Crystal	Space group	System	Functional	Remark	Electronic DOS in a window of about ±0.4 eV centered on the Fermi energy [states/eV per atom]
orthorhombic SnSb (tin antimonide)	#51	3:3 superlattice	OFR2	doubtful	0.475